At the r2SCAN molecular dynamics level, a recoiling O atom in InGaZnO4 (layered, Ga/Zn-ordered structure, axes b < a < c, bonded to 2 Ga and 2 Zn, 182-atom cell at 0 K, kicked about 3° off the line of one of its bonds, away from that neighbour, 62° from pointing at a bonded neighbour, 102° from the c axis, on a line that passes 1.0 Å from the O atom 4.2 Å ahead, one trajectory after a recoil of 15.7 eV) (remark: may be off, as a trajectory didn't conserve energy well; may depend on the k-points and the cell's size) shows an excess potential energy over the defect-free crystal at t = 27.48 fs of 11.24 eV, an excess potential energy over the defect-free crystal at t = 42.66 fs of 9.07 eV, an excess potential energy over the defect-free crystal at t = 63.37 fs of 10.48 eV, an excess potential energy over the defect-free crystal at t = 94.01 fs of 11.50 eV, an excess potential energy over the defect-free crystal at t = 142 fs of 10.11 eV and an excess potential energy over the defect-free crystal at t = 208.6 fs of 9.97 eV.

According to rev-vdW-DF2, the reaction Cu(iPr-amd)* → Cu* + iPr-amd* on Al-terminated θ-CuAl2(001) precovered with 1.1 iPr-amd per nm² (1.83 nm² cell, iPr-amd: N,N'-diisopropylacetamidinate) (remark: this method missed its lab check on clean surfaces' barriers; the barrier may be too high, as the path starts above the reactants' lowest state; the saddle has no imaginary mode on a rigid slab; the surface itself rearranges; the layer rearranges into a higher form than its reference, and a lower one may exist) has an ETS − EIS, with the adsorbed reactant as initial state of 1.10 eV, an energy of the activated complex relative to the reactant in the gas phase of -3.32 eV and a change in transition-state energy from the clean surface, with both energies relative to the gas of 0.38 eV.

According to ωB97M-V/SMD//B3LYP-D4, the intermediate in the aqueous cleavage of the Ge-Si bond of Ge(OH)3-SiH3 (a cluster model of SiGe) by acid hydrolysis with H3O⁺ (3 further explicit waters, etchant at 1 mol/L, dissociative path; at this point: with the bond broken and nothing in its place) has a WBI(Ge–Si_leaving) of 0.10, an IAO charge on the central Ge atom of 1.76 e and an IAO charge on the leaving Si of 0.76 e.

According to r²SCAN, an In atom (bonded to 5 O; 3.22 Å from the defect) at an O vacancy holding one H (charge +1; as H on metal; the missing O was bonded to 2 In and 1 Zn; nearest metals Zn at 1.9 Å, In at 2.2 Å, In at 2.6 Å, Zn at 2.7 Å and In at 3.3 Å) in In-Zn-O in the amorphous phase (In:Zn at. ratio 5:1) (remark: such values missed their lab check, which had only other elements; a learned potential made the glass; includes a lasting rearrangement of the glass) has an indium-115 quadrupolar coupling C_Q of -110 MHz and a quadrupolar asymmetry of 0.69.

According to DD-PBE0 on HSE06 geometries, the vacancy-silicon pair (V_O–Si_Hf) in ordered Hf0.5Zr0.5O2 in Pc (polar orthorhombic phase, Hf and Zr in alternate (001) planes, charge -1, spin 1/2, on the O site with 2 Hf and 1 Zr at a mean 2.11 Å, about C1 symmetry, nucleus: O with 1 Hf at 2.02 Å and 2 Zr at 2.03 to 2.10 Å, 3.1 Å from the atom with the most spin) has a ¹⁷O Fermi contact term of -11.5 MHz, a ¹⁷O anisotropic HFCC A_aniso (A∥ = A_iso + 2A_aniso) of -1.25 MHz, an e²qQ/h for ¹⁷O of -0.93 MHz and a site spin magnetisation (Voronoi-cell integration) of 0.022 electrons.

At the rev-vdW-DF2 level, the band of the symmetric C-H stretch of CH3 bonded to N (6 modes per cell) at the reacting site after the step Ti(NMe2)4 → Ti(NMe2)3* + NMe2* on Ru(0001), with a quarter layer of O in hcp hollows (2×2) (1.0 nm² cell) (remark: the product may have lower forms) shows an average bond length for the stretching mode of 1.110 angstrom.

At the rev-vdW-DF2 level, SiH2I2 on CH3O-covered, Si-terminated TaSi2(10-12) (CH3O coverage 7.9 nm⁻²) (1.53 nm² cell) (remark: this method missed its lab check on clean surfaces; the surface itself rearranges; the layer rearranges into a lower form than its reference; an adsorbed state may be short-lived; it may split as it lands; the layer has a lower arrangement that the search missed; the search may have missed a lower arrangement of the layer; may include a further rebuilding of the surface) shows an Ead (negative = bound) of -0.39 eV.

According to r2SCAN molecular dynamics, one impact of a neutral 5 eV Cl atom on fluorinated (-111) surface of monoclinic HfO2 with 18.3 fluorine atoms per square nanometer (incident along the normal, aimed at a point 0.1 Å from the highest Hf atom, on a line that passes 0.54 Å from F 1.8 Å above the top and 0.10 Å from Hf at the top, slab at 0 K, depths below the host's highest atom, negative above it) (remark: the total energy wasn't well conserved; one trajectory, not a mean) has a kinetic energy of the projectile at t = 104.8 fs of 0.53 eV, a kinetic energy of the projectile at t = 140.8 fs of 0.50 eV, a kinetic energy of the projectile at t = 249.6 fs of 0.63 eV, a kinetic energy of the projectile at t = 363.6 fs of 0.47 eV, a kinetic energy of the projectile at t = 441.6 fs of 0.44 eV and a kinetic energy of the projectile at t = 567.6 fs of 0.39 eV.

According to TASK on r2SCAN geometries, ZnSe (F-43m) with Cl on 3.12% of the Se sites (6.9×10²⁰ cm⁻³) (periodic array of neutral dopants, at the undoped r2SCAN lattice, no spin-orbit coupling) (remark: not checked against measurements; the sampled k-points may miss some valleys) has a Fermi energy above the conduction band edge for jellium doping of the pure host to the same electron density of 1.044 eV.

According to DD-PBE0 on HSE06 geometries, the vacancy-fluorine pair (V_O–F_O) in hafnon (HfSiO4) (charge 0, spin 1/2, about Cs symmetry) (remark: this charge is never the stable one) has a spin population summed over all F atoms of 0.07 electrons, a spin population summed over all Hf atoms of 0.26 electrons, a spin population summed over all O atoms of 0.24 electrons and a spin population summed over all Si atoms of 0.44 electrons.

At the RPBE on rescaled r2SCAN geometries level, an excess fluorine atom in a-Ta4N (in one cell, at the highest saddle of the easiest endless path, with nearby atoms Ta 2.15, Ta 2.17, Ta 2.23, Ta 2.30 Å away, without zero-point energy) (remark: not checked against measurements; a most stable site has a host atom moved to another place, and a lower one may have been missed; for H in metallic glasses such barriers are mostly above the measured ones; a learned potential made the glass) shows a diffusion activation energy ED of 1.71 eV.

At the HISS level, N_O with added F near the a-HfO2/a-In2O3 interface (5.5 Å into the amorphous In2O3 from interface 1) (remark: one site in one model; shallow levels aren't counted; includes a wider rearrangement of the stack; its depth differs with its charge) shows a stable charge state at the VBM of amorphous In2O3 of 6 e and a thermodynamically stable charge state for EF at the a-In2O3 CBM of 4 e.